## the gas-phase reaction Hf(N(CH3)2)4 + cyclo[CH2SiH2CH2SiH2] → Hf(CH2SiH2CH2SiH2N(CH3)2)(N(CH3)2)3, second reactant: a molecular model of a carbosilane ring of two Si; surface modeled: a low-k organosilicate
ωB97X-D3(BJ) results
remark: the new group bends back onto the metal, which a surface may not allow
internuclear distance R(Hf-N) of the ruptured bond in the reaction product: 2.58 Å
MBO(Hf···N) for the cleaved bond in the product: 0.20
Hf–C internuclear separation for the product's new bond: 2.29 Å
Mayer bond index for the Hf-C bond formed in the product: 0.94
Si–N internuclear separation for the product's new bond: 1.77 Å
Mayer bond index for the Si-N bond formed in the product: 0.90

## gaseous AlMe2(NEtMe), name: (ethylmethylamido)dimethylaluminium
binary-encounter-Bethe (BEB) theory on Hartree-Fock orbitals with an ωB97M-V threshold results
remark: not checked against measurements
maximum total EI cross section: 19.4 Å²
peak position of the electron-impact ionization cross section: 72 eV

## anatase-type TiO$_2$ containing 2 oxygen vacancies and 4 Ti-site Al for every 16 formula units, energetically most favorable arrangement found, stress-free cell (P-1), referred to ideal anatase axes with a ≤ b, mechanically clamped single-domain response at 0 K
DFT (LDA) results
remark: the same calculation in r2SCAN+rVV10 missed its lab check; a lower form of the anatase cell exists
large-signal permittivity along b over ±1 MV/cm: 20.3
induced dielectric polarization P$_{ind}$ (E ∥ b, 1 MV/cm): 1.71 μC/cm2
energy stored per unit volume in a 1 MV/cm field parallel to b: 0.85 J/cm³

## gas-phase reaction BH3(OH2) → BH3 + H2O
a collision-limit estimate on ωB97M(2)//PBE0-D3(BJ) results
remark: not checked against measurements
log10 of the upper limit to the high-pressure-limit rate constant (s⁻¹) at 200 °C: 11.1
log10 of the upper limit to the high-pressure-limit rate constant (s⁻¹) at 300 °C: 12.0
log10 of the upper limit to the high-pressure-limit rate constant (s⁻¹) at 400 °C: 12.6

## surface reaction CH$_3$CHCH$_2$_ads → CH$_3$CHCH_ads + H_ads on single-crystal Mo(111)
harmonic transition-state theory on optB88-vdW//rev-vdW-DF2 results
remark: the same calculation in rev-vdW-DF2 missed its lab check on barriers
decadic logarithm of the forward rate coefficient in s⁻¹ at 200 °C: 7.0
decadic logarithm of the forward rate coefficient in s⁻¹ at 300 °C: 8.1
decadic logarithm of the forward rate coefficient in s⁻¹ at 400 °C: 8.9
log10 of the reverse rate constant in s⁻¹ at 300 °C, per site at unit coverages: 5.8
log10 of the reaction probability per gas-surface collision at 300 °C: 0.0

## fluorinated monoclinic HfO2(-111), with 18.3 F per nm², reaction Hf* + 4 F* + 4 Hhfac(g) → Hf vacancy + Hf(hfac)4(g) + 4 HF(g) at a top Hf atom (originally bonded to already come out onto the surface, 6.3 Å from its site, and has 6 F), in a rebuilt form of the surface, 1.31 nm² cell
ωB97M-V//r²SCAN+rVV10 results
remark: r2SCAN+rVV10 missed its lab check on which materials etch; the surface has many rebuilt forms, and lower ones may exist; the surface is metastable, as it has a lower form
overall reaction energy, normalized per atom removed: 1.97 eV

## freestanding AlN thin film with (0001) orientation and 4 cation layers derived from the wurtzite structure (P63mc), bare, faces named by its polarization as cut
one-shot HSE06 on r²SCAN+rVV10 orbitals and geometries results
remark: not checked against measurements; the film left that phase as it relaxed, and what it became depends on the search; the k-mesh can miss a band edge
IP of the P+ surface: 6.28 eV
ionisation energy I of the surface with negative bound charge: 6.30 eV
P+ surface electron affinity: 1.17 eV
depth of the conduction band minimum below the vacuum level of the negative polar face: 1.19 eV
calculated energy gap (counting any surface states): 5.1 eV

## Ru$_2$NbAl in Fm-3m
RPBE results
remark: not checked against measurements; it has a gap in HSE06, so may be no metal
electron-phonon mass enhancement parameter λ: 0.0587
electron–phonon transport coupling parameter: 0.0590
logarithmic mean phonon energy, ω$_{log}$: 20.5 meV